Computed values

Compound & Space group & Functional & ħω_p (intraband, unscreened) [eV] & Lowest bare plasma energy over all polarisations [eV] & Energy of the lowest-lying plasmon [eV] & Quasi-static Q$_{LSPR}$ (−ε$_{1}$/ε$_{2}$) at 633 nm & α$_{s}$ (opaque sample) [%] & Visible light transmittance of a 10 nm film [%] \\
\hline
Ga$_{4}$Mg$_{2}$Ge & I4/mmm & DFT (r2SCAN) & 4.84 & 2.90 & 13.99 & 0.06 & 33 & 10 \\